Calculated properties

crystal & space group & system & method & remark & result \\
\hline
rutile germanium dioxide & P4₂/mnm, No. 136 & (Al(Ge) + V(O)) complex, 0 charge state, S = 1/2, near-C2v symmetry & PBEsol on HSE06 geometries & this charge is never the stable one & net spin on all the Al atoms 0.03 electrons; net spin on all the Ge atoms 0.49 electrons; net spin on all the O atoms 0.48 electrons \\
non-crystalline In–Ga–Zn oxide with [In]:[Ga]:[Zn] = 1:2:1 & - & O atom (bonded to 1 In, 2 Ga and 1 Zn at 1.85 to 2.33 Å), quenched, defect-free, sample ID 6 & r2SCAN with semicore states & such values missed their lab check; a learned potential made the glass & quadrupole coupling C_Q of ¹⁷O 4.03 MHz \\
bare Mo(110) & - & band of the antisymmetric deformation of CH3 bonded to C (2 modes per cell) at the reacting site after the step Pt(MeCp)Me3 → Pt(MeCp)Me2* + Me*, 1.1 nm² cell & rev-vdW-DF2 & not checked against measurements; other bonds also changed, which the equation doesn't show; the product may have lower forms & infrared intensity (per cell, field normal to the surface) 1.6 km/mol \\
sapphire (alumina) & - & (Si(Al) + Hᵢ) complex, total magnetic moment 0 μB for q = +2 and 1 μB for q = +1 & HISS & it has rearranged away from the named sites; one charge is never the lowest (negative U); the pair isn't bound at some charges; one vibration describes it poorly; from an extrapolated curve; such barriers missed their lab check, and real ones can be far lower & classical capture barrier from the configuration-coordinate curves (electron capture at charge +2) 0.31 eV; Marcus capture barrier (electron capture at charge +2) 0.17 eV \\
BH3 adsorbed on Ir(211) precovered with 1.6 acac per nm² & - & 1.82 nm² cell, acac: acetylacetonate & RPBE//rev-vdW-DF2 & the same calculation in rev-vdW-DF2 missed its lab check on clean surfaces; a bond is so stretched that an adsorbate may be little more than its pieces; an adsorbed state may be short-lived; the layer has a lower arrangement that the search missed; the search may have missed a lower arrangement of the layer; the clean surface was searched harder than the layer; the clean surface's cell may differ in width & change in adsorption energy from the clean surface (positive if weaker) 0.38 eV \\
*Ru(C₂H₅)Cl₃ + *H → *RuCl₃ + *C₂H₆ on the mixed Al/Ru-terminated RuAl(110) surface & - & - & optB88-vdW//rev-vdW-DF2 & this method puts whole depositions too far uphill & reaction energy (each species adsorbed separately) 0.49 eV \\
gaseous Ti(tBu)(OMe)3⁻ & - & doublet, anion of: (tert-butyl)trimethoxotitanium & ωB97X-D3(BJ) & - & lowest Hirshfeld spin population on one methoxo ligand 0.01; highest Hirshfeld spin population on one methoxo ligand 0.04 \\
a-InGaO (In:Ga = 1:5) & - & O atom (neighbours Ga at 1.87 Å (which has 5 O), Ga at 1.94 Å (5 O), In at 2.08 Å (5 O)), quenched structure 6, no defects, broadening of 1 eV, energy axis shifted so the ZnO peak matches experiment & LAK with a full core hole on r2SCAN geometries & not checked against measurements; a learned potential made the glass & peak cross-section of the O K-edge absorption (1st of 4 peaks) 0.79 Mb; peak cross-section of the O K-edge absorption (2nd of 4 peaks) 0.74 Mb; peak cross-section of the O K-edge absorption (3rd of 4 peaks) 0.69 Mb; peak cross-section of the O K-edge absorption (4th of 4 peaks) 0.70 Mb \\
PtAl2 & Fm-3m & dissolved Ir, rich limits set by the pure elements or spontaneous vacancies, ignoring other compounds & RPBE on r2SCAN geometries & the same calculation in r2SCAN missed its lab check & equilibrium activation energy of diffusion by Al vacancies, from its most stable site (Pt-rich) 1.92 eV; equilibrium activation energy of diffusion by Al vacancies, from its most stable site (Al-rich) 6.94 eV \\
hexagonal lanthanum oxide & P3̄m1, No. 164 & (Ge(La) + Hᵢ) complex, charge +2, C1 symmetry, local vibrational mode: the highest of 3 found about its light atoms, mainly a stretch of O-H & HSE06 at r2SCAN's lattice & rough, as the stretch pulls hard on its neighbours & harmonic wavenumber 3575 cm-1 \\
reaction SiH3N(CH3)2* → N(CH3)2* + SiH3* on Si-terminated CoSi2(111) precovered with 2.7 Me-amd per nm² & - & 1.49 nm² cell, Me-amd: N,N'-dimethylacetamidinate & optB88-vdW//rev-vdW-DF2 & the same calculation in rev-vdW-DF2 missed its lab check on clean surfaces' barriers; the layer has a lower arrangement that the search missed; the layer rearranges into a higher form than its reference, and a lower one may exist; only an estimate, as no saddle converged & energy of the transition state relative to the gas-phase reactant 0.63 eV \\
exchange reaction GeH₂Cl₂(g) + AlH₃(g) → GeH₃Cl(g) + AlH₂Cl(g) & - & - & CCSD(T)//ωB97X-D3(BJ) & not checked against measurements; its basis overbinds saddles with such heavy atoms, so the barrier is probably too low & activation enthalpy at 298 K (from separated reactants, singlet path) -8.6 kJ/mol \\
addition WOF₄(g) + BCl₃(g) → W(BCl₂O)ClF₄(g) & - & - & transition-state theory with Eckart tunneling on ωB97M-V//ωB97X-D3(BJ) & not checked against measurements; may be far slower at low pressure & log10 of the rate constant in cm³ molecule⁻¹ s⁻¹ (100 °C, high-pressure limit) -21.9; log10 of the rate constant in cm³ molecule⁻¹ s⁻¹ (200 °C, high-pressure limit) -20.3; log10 of the rate constant in cm³ molecule⁻¹ s⁻¹ (300 °C, high-pressure limit) -19.3; log10 of the rate constant in cm³ molecule⁻¹ s⁻¹ (400 °C, high-pressure limit) -18.5 \\
solid C18H54AsN3Si6 (SMILES C[Si](C)(C)N([As](N([Si](C)(C)C)[Si](C)(C)C)N([Si](C)(C)C)[Si](C)(C)C)[Si](C)(C)C) & - & P21/c molecular crystal, primitive cell of 4 formula units, disorder represented by an ordered model & PBE0-D4//rev-vdW-DF2 & the same calculation in rev-vdW-DF2 missed its lab check on differences between like compounds & static sublimation energy (no vibrations) 114.8 kJ/mol; sublimation enthalpy at 298 K (estimated as the static energy minus 2RT) 109.8 kJ/mol; D4 dispersion part of the static sublimation energy 139.5 kJ/mol \\
4H-SiC & P63mc & Si on C's site next to interstitial F, on the hexagonal site of C, net spin 1 μB at charge 0 and 0 μB at charge -1 & DD-r2SCAN & one charge is never the lowest (negative U); from an extrapolated curve; such barriers missed their lab check, and real ones can be far lower & classical capture barrier from the configuration-coordinate curves (hole capture at charge -1) 0.40 eV \\
CH₃(ads) on O-precovered Ru(101̄5) with an O areal density of 8.9 × 10^14 cm⁻² & - & in-plane cell area 1.35 nm² & optB88-vdW//rev-vdW-DF2 & the same calculation in rev-vdW-DF2 missed its lab check on clean surfaces; the layer rearranges into a higher form than its reference, and a lower one may exist; the search may have missed a lower arrangement of the layer & adsorption energy (negative if bound) -1.97 eV; change in adsorption energy from the clean surface (positive if weaker) 0.58 eV \\